DFT results

crystal & symmetry & system & functional & remark & result \\
\hline
Al & Fm-3m & cleavage through a sheet of Mg on Al sites in the (111) plane, 3.63 Mg per nm² or 1 per 4 primitive cells of the plane, neutral cell, cut between atomic planes 2.30 Å apart & r²SCAN+rVV10 on r²SCAN geometries & the same calculation in r2SCAN missed its lab check & change in relaxed ideal work of fracture per Mg atom (energy at the new surface minus that in the bulk, negative if embrittling) -0.33 eV; relative change in relaxed cleavage energy compared with the pristine crystal -8.7 % \\
cubic Rh (rhodium) & Fm-3m & cleavage along a (111) plane doped with Mg at Rh sites, 4.0 Mg per nm² or 1 per 4 primitive cells of the plane, neutral cell, cut between atomic planes 2.19 Å apart & r²SCAN+rVV10 on r²SCAN geometries & the same calculation in r2SCAN missed its lab check & change in relaxed ideal work of fracture per Mg atom (energy at the new surface minus that in the bulk, negative if embrittling) -0.52 eV; relative change in relaxed cleavage energy compared with the pristine crystal -6.2 % \\
Si & Fd-3m & cleavage through a sheet of Mg on Si sites in the (111) plane, 1.95 Mg per nm² or 1 per 4 primitive cells of the plane, neutral cell, cut between atomic planes 2.36 Å apart & PBEsol on rescaled r²SCAN geometries & not checked against measurements; may depend on the slab's thickness; less certain, as the guest may lift the face's reconstruction & change in relaxed ideal work of fracture per Mg atom (energy at the new surface minus that in the bulk, negative if embrittling) -2.36 eV; relative change in relaxed cleavage energy compared with the pristine crystal -26.1 %; ideal work of separation to form two relaxed surfaces 2.10 J m-2 \\
Cu & Fm-3m & cleavage through a sheet of Mg on Cu sites in the (111) plane, 4.52 Mg per nm² or 1 per 4 primitive cells of the plane, neutral cell, cut between atomic planes 2.06 Å apart & r2SCAN & this method missed its lab check & change in relaxed ideal work of fracture per Mg atom (energy at the new surface minus that in the bulk, negative if embrittling) -0.66 eV; relative change in relaxed cleavage energy compared with the pristine crystal -15.3 % \\